Compound; Space group; Case; Functional; Remark; Result; experiment
orthorhombic TiTaCo₂Si₂; #38; -; r2SCAN+rVV10; -; enthalpy of formation -0.3 eV/atom; -
rhombohedral BaPbF₆; #148; -; DFT-HSE06; -; computed smallest direct gap 5.511 eV; -
tetragonal Ca₄GaSb; #123; -; PET-MAD-S 1.6 (machine-learned potential); -; "stiffness matrix element C44 14.22 GPa; Poisson's ratio (Voigt–Reuss–Hill average) 0.275; aggregate compressional wave velocity V_P 4.355 km s⁻¹; speed of sound (shear waves, polycrystal) 2.428 km s⁻¹; θ_D from elastic constants 249.0 K"; -
K2NaLiZn2Se4; C222; -; DFT (LDA); -; mean atomic volume 23 Å^3/atom; -
rhombohedral PbGeSi₃; #160; -; DFT-PBEsol; -; enthalpy of formation 0.3 eV/atom; -
Zr4ZnC2Sb; P-6m2; -; DFT-PBEsol; -; "density 7.031 g cm⁻³; ⟨d_NN⟩ 2.466 Å; a 3.340 Å; c-axis length 14.09 Å; mean distance d_avg of the 12 nearest atoms from the Zn site 3.148 Å"; -
trigonal Ba₃P₂; #164; -; DFT-r2SCAN; -; mean atomic volume 36 Å^3/atom; -
YLuCo4Ge4; Cmmm; -; LAK; doubtful: it includes the strain energy of another functional's geometry; enthalpy of formation -0.4 eV/atom; -
Sc2Ge2Se7; C2/m; -; DFT-r2SCAN; -; mean atomic volume 27 Å^3/atom; -
hexagonal Y₃RuAl₃Sn₂; #189; lattice parameters set to Sc₃RuAl₃Sn₂ values; DFT-PBEsol; -; "300 K lattice-scattering resistivity in the basal plane 49.41 μΩ cm; phonon contribution to the c-axis resistivity at room temperature 40.37 μΩ cm; electron-phonon coupling parameter 0.307; mean free path l_e of conduction electrons at room temperature 6.598 nm"; -
hexagonal TiS; #194; ε_[11̄00] = -2.4%, uniaxial; DFT-r2SCAN; without LO-TO splitting; top zone-centre optical mode 348 cm⁻¹; -
HgTe; P3221; -1% biaxial strain in the (11-20) plane; DFT-HSE06; -; "computed smallest direct gap 1.356 eV; energy difference ΔE with respect to the unstrained lattice 0.991 meV atom⁻¹; avg. in-plane stress (+ = tension) -0.391 GPa"; unstrained HgTe (F-43m): band gap 0.0 eV (300 K)